Simulation summary

When a neutral O vacancy in Bi2Si3O9 (space group P63/m) (O-rich) is calculated with r2SCAN, the formation energy is 4.84 eV.

We ran RPBE on the (1 0 1) face of Ta6V3Ni3C2 (tantalum vanadium nickel carbide) (space group No. 44) and found that its adsorption energy of N by RPBE is -2.21 eV.

We ran the study of a defect (r2SCAN, against HSE06's band edges, with one trapped carrier's self-interaction removed) on a K_Cd center in Cd3BeO4 (cadmium beryllium oxide) (space group No. 31) and found that its defect's formation energy in mid-gap, under the growth that favours it is 1.47 eV and its defect's formation energy in mid-gap on its cheapest site, under the growth that favours it is 1.47 eV.

We ran r2SCAN on Pr2Ni3Ge5 (space group Ibam) and found that its shear modulus is 62 GPa and its Young's modulus is 157 GPa.